Simulation summary

At the ωB97M-V without VV10//ωB97X-D3(BJ) level, gaseous Ge(NMe2) (name: (dimethylamido)germanium) (remark: not checked against measurements) shows an average static electronic dipole polarizability of 11.3 Å³.

According to DFT-LDA, cubic zinc-blende AlN with 25% of the cations substituted by Mg and 8.33% by Mo (fully relaxed, single Al32Mg12Mo4N48 SQS) (remark: not checked against measurements) has an a-axis lattice parameter of 4.450 angstrom.

According to transition-state theory on HSE06-D3(BJ)//r²SCAN+rVV10, the reaction OH* + PhSH → SPh* + H2O (PhSH = benzenethiol) on amorphous HfO2 surface with an OH density of 6.7 nm⁻² (lateral cell area 1.19 nm², under 10 Pa of gas) (remark: r2SCAN+rVV10 missed its lab check on sticking probabilities; an approximate top, which may be no true saddle; one patch of a glass that a learned potential made; the product can fall back, so it assumes a further step that takes 1 s; with estimated vibrations) has a log10 of net reaction events per site per second at 150 °C, disregarding competing reactions of -1.1, a log10 of net reaction events per site per second at 250 °C, disregarding competing reactions of -2.3, a log10 of net reaction events per site per second at 350 °C, disregarding competing reactions of -1.6 and a log10 of net reaction events per site per second at 450 °C, disregarding competing reactions of -1.0.

At the r2SCAN meta-GGA level, the (32-52) twin boundary in hcp Ru shows a smallest distance between two Ru atoms of 2.34 angstrom.

According to transition-state theory with Eckart tunneling on PBE0-D3(BJ)//ωB97X-D3(BJ), the gas-phase reaction HfCl4 + SiF(OSiH3)3 → HfCl3F + SiCl(OSiH3)3 (second reactant: a molecular model of a fluoride; surface modeled: silica) (remark: not checked against measurements; another of the model's groups binds in the highest saddle, which may lie too low) has a decadic logarithm of the reaction rate constant in cm³ per molecule per second at 100 °C in the high-pressure limit of -23.4, a decadic logarithm of the reaction rate constant in cm³ per molecule per second at 200 °C in the high-pressure limit of -21.9, a decadic logarithm of the reaction rate constant in cm³ per molecule per second at 300 °C in the high-pressure limit of -20.9 and a decadic logarithm of the reaction rate constant in cm³ per molecule per second at 400 °C in the high-pressure limit of -20.1.

According to rev-vdW-DF2//r²SCAN+rVV10, the reaction Mo(CO)6 → Mo(CO)5* + CO at a full inhibitor layer of 1,3-dimethylimidazol-2-ylidene (bound by IMe + H* → C5H9N2*; 0.7 per nm²) on amorphous SiO2 surface with an OH density of 4.1 nm⁻² (slab cell with a surface area of 1.45 nm²) (remark: not checked against measurements; an unconfirmed saddle; one patch of a glass that a learned potential made; the slab has a lower form) has an apparent barrier (transition state vs. separated reactants) of 0.58 eV, a surface reaction barrier starting from the adsorbed state of 1.10 eV and a ΔETS = ETS(with inhibitor) − ETS(without inhibitor), best site on each surface of 0.06 eV.

At the r²SCAN + Boltzmann transport level, the (100) facet of body-centred cubic Mo with 3.8 Cl atoms per 100 Å² placed on it at random and then annealed (arithmetic mean, n = 2 samples, simulation cell 159 Å² in area) (remark: this method missed its lab check; the bare face reconstructs in this cell) shows a surface diffuseness 1 − p (0 = fully specular) of 0.746 and a thickness-normalized surface resistivity contribution, Δρ·t per surface, thick film of 9.54 μΩ cm nm.

According to HSE06 ΔSCF on r²SCAN geometries, an O atom (neighbours Ga at 1.84 Å (which has 5 O), Ga at 2.09 Å (6 O), In at 2.20 Å (5 O), Ga at 2.25 Å (4 O); 2.43 Å from the defect) at an O vacancy (charge 0; the missing O was bonded to 3 Ga; nearest metals Ga at 1.5 Å, Ga at 1.7 Å, Ga at 2.3 Å, Ga at 3.1 Å and Zn at 3.1 Å) in a-In–Ga–Zn–O with cation ratio In:Ga:Zn = 1:4:1 (remark: not checked against measurements; a learned potential made the glass) has a ΔBE(O 1s) relative to the O mean in the defect-free film of -0.30 eV.

At the ωB97M-V/C-PCM//B3LYP-D4 level, the aqueous oxidation of the Si-Si bond of Si(SiH3)F2-SiH3 (a cluster model of silicon) by H2O2 with HF (3 further explicit waters, etchant at 1 mol/L, its parts already together, multistep oxidation) (remark: this method missed its lab check) shows a complexation free energy at 25 °C (reactant complex minus separated reactants) of 27.6 kJ mol⁻¹, a free energy ΔG of the reaction intermediate referenced to infinitely separated reactants (adduct, 25 °C) of 46.8 kJ mol⁻¹, a free energy of the second transition state (Si–O bond forming, Si–Si and O–O bonds breaking, hydrogen transfer) with respect to the isolated reactants at 25 °C of 79.8 kJ mol⁻¹ and a Gibbs free energy change from the separated reactants to the product complex at 25 °C of -531.7 kJ mol⁻¹.

At the r²SCAN+rVV10 level, benzotriazole adsorbed on Si(100)-(2×1), with one H on each dimer atom (adsorbed without dissociation, 0.85/nm²) (remark: not checked against measurements) shows an adsorption energy (negative if bound) of -0.40 eV.

At the r²SCAN ΔSCF on r²SCAN+rVV10 geometries level, an O atom (bonded to O, and to Si of the surface; one of 2 alike) of intact adsorbed O2 on clean CoSi2(111) with the surface stacking sequence Si/Co/Si (surface concentration Γ = 0.91 nm⁻²) (remark: its lab check passed, but had no case like this; at best metastable, as a reacted form is lower; a bond of the surface opens) shows an O 1s binding energy (referenced to the Fermi level, calibrated to one measured line) of 530.78 eV.

According to r2SCAN meta-GGA, substitutional hydrogen on an oxygen site (H_O) in amorphous InGaZnO4 (H attached to In (1.71 Å) and a second In (2.33 Å), 2.25 Å from the closest O, charge state q = -1) (remark: a learned potential made the glass; this method's wavenumbers just missed their lab check) has a top harmonic frequency among the H vibrations of 1840 cm^-1 and a Bader charge on H of -0.37 e.

According to HSE06 hybrid DFT, wurtzite GaN with Y on 33.3% of the cation sites (stress-free, one quasi-random Ga32Y16N48 cell) (remark: not checked against measurements) has an ε⊥^S (static, E ⊥ c) of 11.11 and a static dielectric constant along c at fixed strain of 14.65.

At the HISS level, a substitutional nitrogen impurity (N_O) in amorphous In-Ga-Zn-O of composition In:Ga:Zn = 2:2:1 (O site originally coordinated by three In atoms at 2.04, 2.06 and 2.07 Å) (remark: a learned potential made the glass; not checked against measurements, and a related check on crystals missed; one site in one model) shows a (+/−) thermodynamic transition level below the conduction band edge of 1.45 eV and a (+/−) thermodynamic transition level above the valence band edge of 1.90 eV.

According to transition-state theory on rev-vdW-DF2//r²SCAN+rVV10 (no better than guessing on published processes), the initial uptake of tricarbonyl(trimethylenemethane)ruthenium after the inhibitor 3-hexyne (100 Pa; a full layer wherever it stays) on Ru(0001) (clean) vs. a-SiO2 (4.1 OH nm⁻²) (precursor supplied at 10 Pa) (remark: this method missed its lab check on sticking probabilities; first steps on ideal surfaces, not a film's selectivity; one patch of a glass that a learned potential made; the reference surface relaxed to a lower form; the slab has a lower form; this approach missed its lab check on selectivity; uptake on Ru(0001) is rough) has an orders of magnitude by which uptake on Ru(0001) is faster than on SiO2 at 150 °C of -16.4.

According to HSE06 hybrid DFT, an O vacancy with added 2 H near the interface of amorphous SiO2 on amorphous InGaZnO4 (6.4 Å into the amorphous InGaZnO4 from interface 1) (remark: one site in one model; the passivant doesn't stay bonded at the defect; its depth differs with its charge; this method missed its lab check) has an A_iso(69Ga) of the atom with the highest spin population, q = +3 of 1863.9 MHz.

At the r²SCAN+rVV10 level, polar orthorhombic (Pca21) HfO2 with Y on 12.5% of the cation sites and F on 6.25% of the anion sites (stress-free, one quasi-random Hf28Y4O60F4 cell) shows an average Bader charge per Y atom of 2.26 e, an average Bader charge per Hf atom of 2.73 e, an average Bader charge per O atom of -1.37 e and an average Bader charge per F atom of -0.82 e.

According to DD-PBE0 on HSE06 geometries, N on O's site next to a vacancy of Zn in wurtzite ZnO (P63mc) (charge -2, spin 1/2, about Cs symmetry, nucleus: N with 3 Zn at 1.90 to 1.91 Å, part of the defect and with the most spin) has a ¹⁴N isotropic hyperfine coupling constant of 34.9 MHz, a nitrogen-14 anisotropic hyperfine parameter (A∥ − a)/2 of 39.1 MHz, a ¹⁴N nuclear quadrupole coupling constant of 4.93 MHz and an atomic spin population (Voronoi partitioning) of 0.897 electrons.

According to B2GP-PLYP-D3(BJ)//ωB97X-D3(BJ), the appearance of Cl⁺ from gaseous AlCl2(AsH3) under electron impact (co-products: AlCl(AsH3) + 2 e⁻) (remark: not checked against measurements) has a thermochemical threshold Eth(0 K) of 16.20 eV.

According to RPBE, Ir self-diffusion along the coincidence interface of Ir(111) with Ti(0001) (16:13 interface supercell, azimuthal rotation 13.9°, misfit strain of 2.7% and 2.7% taken up by Ti) (remark: the same calculation in r2SCAN missed its lab check; an idealized interface; metastable, as the host can rebuild around the defect; the interface's composition is only metastable; a lower structure of the clean boundary exists) has a vacancy formation energy Ev^f (Ir) of 1.06 eV and a self-interstitial formation energy E_f^SIA of Ir of -0.07 eV.

According to scalar-relativistic PBE0, an isolated neutral Ni–Tc atom pair (most stable electronic state found, E = 0 for the dissociated atoms) (remark: not checked against measurements) has an interatomic potential at 1.3 Å of 23.16 eV, an interatomic potential at 1.4 Å of 13.44 eV, an interatomic potential at 1.5 Å of 7.481 eV, an interatomic potential at 1.6 Å of 3.667 eV, an interatomic potential at 1.8 Å of -0.415 eV and an interatomic potential at 2 Å of -1.731 eV.

According to ωB97M-V/SMD//B3LYP-D4, the aqueous cleavage of the Si-As bond of Si(OH)3-AsH2 (a cluster model of arsenic-doped silicon) by HF (3 additional explicit water molecules, 1 M etchant, associative mechanism) (remark: this method missed its lab check) has a gas-phase electronic contribution to the activation free energy at 25 °C of -19.8 kJ mol⁻¹, a ΔΔG‡_solv (continuum model, 25 °C) of 16.9 kJ mol⁻¹, a ZPE part of the Gibbs barrier (25 °C) of 9.2 kJ mol⁻¹, a thermal enthalpy part of the Gibbs energy barrier at 25 °C of -1.9 kJ mol⁻¹ and an entropic contribution (−TΔS‡) to the Gibbs free energy of activation at 25 °C of 54.2 kJ mol⁻¹.

At the r²SCAN+rVV10//rev-vdW-DF2 level, the reaction C2H5* → CH3CH* + H* on Co/Si-terminated CoSi(100) (remark: not checked against measurements; the slab's lower magnetic state isn't used) shows a reaction energy with each species adsorbed separately of 0.25 eV.

According to PBEsol + non-self-consistent spin-orbit coupling on rescaled r²SCAN geometries, a free-standing (110) nanofilm (thickness 2.35 nm) of cubic niobium metal (Nb) (Im-3m, cubic) (conduction along [001] at 300 K, 10 atomic planes thick) (remark: not checked against measurements) has a G_ball/W (ΔEF = -0.2 eV) of 57.0 G₀/nm, a G_ball/W (ΔEF = -0.1 eV) of 54.7 G₀/nm, a G_ball/W (ΔEF = +0.1 eV) of 48.8 G₀/nm and a G_ball/W (ΔEF = +0.2 eV) of 45.1 G₀/nm.